First-principles data

GGA-PBEsol predicts that NaCl-type CuO (at 4 GPa) has a density of states at the Fermi level of 0.692 states/eV per atom and a mean Fermi velocity of 4.858 10⁵ m/s.
TPSS predicts that AuLuSn in P63mc (at 3 GPa) has a density of states at the Fermi level of 0.153 states/eV per atom.
GGA-PBE gives AgFeInPd in F-43m (at 4 GPa) a density of states at the Fermi level of 0.616 states/eV per atom, a mean Fermi velocity of 4.510 10⁵ m/s, a spin polarisation near the Fermi level of -45.91 % and a largest spin moment on one atom of 3.064 μB.
DFT-LDA predicts that SnSi3 in P3m1 (on the lattice of GeSi3) has a density of states at the Fermi level of 0.126 states/eV per atom.
r²SCAN gives hexagonal WC in P-6m2 a density of states at the Fermi level of 0.135 states/eV per atom.
optB88-vdW predicts that AuCl6Cs2Sb in P4/mmm (at 2 GPa) (remark: doubtful) has a density of states at the Fermi level of 0.139 states/eV per atom.
PW91 gives HfN in P63/mmc (+1% biaxial strain in the (0001) plane, other dimensions held) a density of states at the Fermi level of 0.274 states/eV per atom.
GGA-PBE predicts that CGeSi2 in R3m has a density of states at the Fermi level of 0.229 states/eV per atom and a mean Fermi velocity of 8.199 10⁵ m/s.
DFT-LDA gives CdGeTe2 in I4/mcm a density of states at the Fermi level of 0.415 states/eV per atom.
PBE+D3 gives AuBiO2 in P4mm (with the lattice vectors of AgBiO2) a density of states at the Fermi level of 0.177 states/eV per atom and a mean Fermi velocity of 1.982 10⁵ m/s.
PW91 predicts that NbSe6Sr2Ti in P-3m1 (with the lattice vectors of Ba2TiNbSe6) has a density of states at the Fermi level of 0.149 states/eV per atom.
GGA-PBE gives Ba2NbO6Ti in P4/mmm (uniaxial strain ε = +2% along [100]) a density of states at the Fermi level of 0.221 states/eV per atom, an energy relative to the unstrained cell of 3.822 meV/atom and a uniaxial stress, positive in tension of 4.563 GPa.